Calculated properties

SevenNet-0 (machine-learned potential) gives the (11-20) facet of AgIrLa₂ (R-3m, rhombohedral) (8.4 Å film) an E_surf of 0.70 J/m^2.
r²SCAN predicts that the (110) surface of FeRhPdZn (F-43m) (6.3 Å film) has an E_surf of 1.79 J/m^2.
PBEsol predicts that the (11-20) surface of CdZn4Se4Te (R3m) (4.1 Å film) has an E_surf of 0.25 J/m^2.
PBEsol predicts that the (110) surface of K2NiO2 (I4/mmm) (8.3 Å film) has an E_surf of 0.21 J/m^2.
HSE06 gives the (100) facet of CSi₂Sn (Fmm2, orthorhombic) (5.5 Å film) (remark: doubtful: it includes the strain energy of another functional's geometry) an E_surf of 1.16 J/m^2.
vdW-DF3-opt2 predicts that the (001) surface of Ni4CuSe8 (F-43m) (14.8 Å film) (remark: doubtful: it includes the strain energy of another functional's geometry) has an E_surf of 0.46 J/m^2.
r²SCAN gives the (100) facet of SnZr₂ (I4/mmm, tetragonal) (9.3 Å film) an E_surf of 1.89 J/m^2.
PBEsol predicts that the (100) facet of AlNbNiRu (I-4m2, tetragonal) (6.0 Å film) has an E_surf of 2.48 J/m^2.
PBEsol gives the (100) surface of PtSn2 (P21/c) (12.1 Å film) an E_surf of 0.91 J/m^2.
HSE06 predicts that the (100) surface of Mg4Zr5 (I4/mmm) (14.1 Å film) (remark: doubtful: it includes the strain energy of another functional's geometry) has an E_surf of 1.53 J/m^2.
MS0 predicts that the (10-10) facet of Cu₂LiP₂Yb (P-3m1, trigonal) (13.6 Å film) (remark: doubtful: it includes the strain energy of another functional's geometry) has an E_surf of 1.54 J/m^2.
PBEsol predicts that the (100) surface of Y5Fe2 (C2/c) (7.7 Å film) has an E_surf of 1.15 J/m^2.
r2SCAN+SOC predicts that the (100) facet of Ir₅Ta (Cmmm, orthorhombic) (5.8 Å film) (remark: doubtful: it includes the strain energy of another functional's geometry) has an E_surf of 3.40 J/m^2.
HSE06 predicts that the (010) facet of As₂Cs₂In₂O (C2/m, monoclinic) (6.5 Å film) has an E_surf of 0.43 J/m^2.
GAM gives the (11-20) facet of CScSnZr (P6₃mc, hexagonal) (5.0 Å film) (remark: doubtful: it includes the strain energy of another functional's geometry) an E_surf of 1.81 J/m^2.
HSE06 gives the (100) facet of MoO₄Zr (Cmmm, orthorhombic) (10.0 Å film) (remark: doubtful: it includes the strain energy of another functional's geometry) an E_surf of 1.09 J/m^2.